DFT results

Q: What does mBEEF give for the Cu₄Ni₂Ca(101) surface (I4/mmm, #139) (film 11.3 angstroms in thickness) (remark: doubtful: it includes the strain energy of another functional's geometry)?
A: The surface energy is 1.5 J/m².

Task: estimate the r2SCAN+rVV10 result for a neutral Cu vacancy in CuI2O6 (P21/m) (36-atom cell).
Answer: net spin moment of the cell 1 μB and largest spin moment on one atom 0.783 μB

Q: What does HSE06 hybrid DFT give for the (001) surface of Ca2RhN2 (I4/mmm) (18.4 Å film)?
A: The density of states within about 0.2 eV of the Fermi level is 0.503 states/eV per atom.

Q: What does WC give for SnAg₃ (P6₃/mmc, #194)?
A: The density of states within about 0.2 eV of the Fermi level is 0.277 states/eV per atom.

Task: estimate the PBEsol+SOC result for Mo substituting for Mn in Ga₂Mn (P4/mmm, #123) (25% Mo substitution).
Answer: density of states within about 0.4 eV of the Fermi level 0.553 states/eV per atom, net spin moment of the cell 5.287 μB, largest spin moment on one atom 2.634 μB and largest orbital moment on one atom, in size 0.002 μB

Task: estimate the HSE06 hybrid DFT result for P substituting for Se (site 2 of 2) in Cd3SSe2 (P31m) (1 in 12) (remark: doubtful: it includes the strain energy of another functional's geometry).
Answer: substitution energy 2.9 eV

Task: estimate the DFT (PBEsol) result for ZnMg₅Ca₈ (Cmmm, #65).
Answer: energy of formation -0.1 eV per atom

Q: What does r2SCAN+D3(BJ)-ATM+SOC give for C substituting for N (next to 6 Nb) in Nb₂TiN₃ (P6̄m2, #187) (1 out of 12)?
A: The density of states within about 0.4 eV of the Fermi level is 0.489 states/eV per atom.

Task: estimate the r2SCAN meta-GGA result for Bi substituting for Hg in HgCu₂SiSTe₃ (Cm, #8) (1 out of 4).
Answer: lattice constant a 8.734 Å, lattice constant b 8.558 Å, lattice constant c 6.997 Å, mean distance from the doped site to its 4 nearest neighbours 2.966 Å and change in volume per atom 1.590 %

Q: What does r2SCAN meta-GGA give for Hf substituting for Zr (site 3 of 7) in Zr7TaC4N4 (Pm) (1 in 21)?
A: The density of states within about 0.4 eV of the Fermi level is 0.290 states/eV per atom.

Task: estimate the r2SCAN meta-GGA result for a (110)-oriented film of FeLiCs₂Cl₆ (thickness ≈ 14 Å) (remark: not the ground state).
Answer: net moment 0.5 μB per atom

Task: estimate the DFT (PBEsol) result for the AlCu₂Ta(110) surface (P4/mmm, #123) (film 8.1 angstroms in thickness).
Answer: surface energy 2.0 J/m²

Task: estimate the MS1 result for the ReTaSi(101̄0) surface (P6̄2m, #189) (film 17.8 angstroms in thickness) (remark: doubtful: it includes the strain energy of another functional's geometry).
Answer: surface energy 2.6 J/m²

Q: What does HSE06 hybrid DFT give for a neutral O vacancy in LiAc2FeO6 (Fm-3m) (40-atom cell) (remark: not the ground state)?
A: The calculated widest gap near the Fermi level is 0.892 eV, the calculated gap between filled and empty levels is 0.000 eV, the net spin moment of the cell is 12 μB and the largest spin moment on one atom is 3.276 μB.

Q: What does r2SCAN meta-GGA give for a (100)-oriented film of Ni₂Co₃Fe₂ (thickness ≈ 8 Å, indices referred to the ordered cell, Cu substituted for the outermost Fe)?
A: The net moment is 1.4 μB per atom.

Task: estimate the rVV10 result for Pb substituting for Ge (site 1 of 2) in Ge (P43212) (1 in 48) (remark: doubtful: it includes the strain energy of another functional's geometry).
Answer: substitution energy 0.8 eV

Task: estimate the SevenNet-0 (machine-learned potential) result for the NiHfGe(101̄0) surface (P6₃mc, #186) (film 3.5 angstroms in thickness).
Answer: surface energy 1.8 J/m²

Task: estimate the optB88-vdW result for SrBaNCl (R3m, #160).
Answer: calculated smallest direct gap 1.580 eV

Q: What does r2SCAN meta-GGA give for a two-dimensional crystal of SbSeCl (P3m1, #156) (layer count 4) (remark: doubtful)?
A: The work function is 4.3 eV.

Q: What does r2SCAN meta-GGA give for neutral O in an interstitial position in Al₇GaSb₈ (Cm, #8) (32 atoms per supercell)?
A: The largest shift of a host atom is 0.740 Å.

Task: estimate the MACE-MPA-0 (machine-learned potential) result for a neutral Cu-on-Au antisite (site 1 of 2) in Ba2Au3Cu (Fmmm) (36-atom cell, from the pure elements).
Answer: defect formation energy 1.1 eV

Task: estimate the HSE06 hybrid DFT result for the (010) surface of MoIr5 (C2/m) (3.8 Å film) (remark: doubtful: it includes the strain energy of another functional's geometry).
Answer: surface energy 3.4 J/m²

Task: estimate the DFT-LDA result for Pb substituting for Al (site 3 of 3) in SnAl₆ZnN₈ (P4̄2m, #111) (1 out of 12) (remark: doubtful).
Answer: net spin moment of the cell 0.086 μB and largest spin moment on one atom 0.016 μB

Q: What does r2SCAN+D3(BJ) give for a two-dimensional crystal of Ti₂Zr₃S₁₀ (C2/m, #12) (1-layer)?
A: The energy of formation is -1.7 eV per atom.

Task: estimate the DFT-LDA result for Si substituting for Sb in La₃SbO₃ (P1̄, #2) (1 out of 4) (remark: doubtful).
Answer: calculated widest gap near the Fermi level 0.275 eV

Q: What does DFT (PBEsol) give for the Rb₂SiH₅F(100) surface (I4mm, #107) (film 8.6 angstroms in thickness)?
A: The electron affinity is 1.8 eV.

Q: What does DFT (PBEsol) give for the InCoIrSc(110) surface (F4̄3m, #216) (film 4.4 angstroms in thickness)?
A: The surface energy is 1.6 J/m².

Task: estimate the rVV10 result for a neutral vacant Cr site in CrGe₂F₆ (P1̄, #2) (36 atoms per supercell) (remark: doubtful).
Answer: calculated widest gap near the Fermi level 1.144 eV

Q: What does r2SCAN+rVV10 give for Sn₂GeCl₈ (P2₁/c, #14)?
A: The energy of formation is -1.1 eV per atom.

Task: estimate the HSE12s result for a neutral vacant Hf site in a sheet of Ti₂HfTe₆ (36 atoms per supercell) (remark: doubtful).
Answer: ionization potential 5.3 eV

Q: What does HISS give for a two-dimensional crystal of Sn₂TiS₂Se₄ (C2/m, #12) (layer count 2)?
A: The electron affinity is 5.5 eV.

Task: estimate the DFT (PBEsol) result for a neutral As-on-Ga antisite (next to 4 Sb) in Ga₂InAsSb₂ (P3m1, #156) (24 atoms per supercell).
Answer: density of states within about 0.4 eV of the Fermi level 0.177 states/eV per atom